First-principles data

compound	symmetry	system	functional	surface energy [J/m²]
RbAu3Sn4	P4/mmm, tetragonal	(001) facet	DFT (r2SCAN)	0.43